Formula, Space group, Theory, net magnetization [μ_B/atom]
CsTiBO₄, F4̄3m, HSE06 hybrid DFT, 0.00